DFT results

At the r2SCAN+U+rVV10 level, monoclinic YCrBr6 (space group C2, #5) shows a nearest neighbours (Cr–Br) of 2.52 Å and a nearest neighbours (Y–Br) of 2.78 Å.